Calculated properties

compound & symmetry & method & result \\
\hline
KLi2NpI6 & R3 & DFT-HSE06 & theoretical band gap 3.58 eV \\
Sr$_2$AuSn & P2$_1$/m, #11 & DFT-r2SCAN & absorption of a small sphere in water (400 to 700 nm) 27 μm²/μm³; absorption of a small sphere in water (700 to 1350 nm) 5.2 μm²/μm³ \\
Ta$_3$O$_2$ & Aem2, #39 & DFT-r2SCAN & elastic constant (C11) 394 GPa; elastic constant (C12) 119 GPa; elastic constant (C13) 125 GPa; elastic constant (C22) 381 GPa; elastic constant (C23) 100 GPa; elastic constant (C33) 366 GPa \\
ZrTi$_5$ & Cmmm, #65 & DFT-r2SCAN & field gradient Vzz (Zr) -0.75 ×10²¹ V/m²; field gradient's asymmetry (Zr) 0.80; quadrupole coupling size (Zr) 3.20 MHz; highest NQR line (Zr) 0.876 MHz \\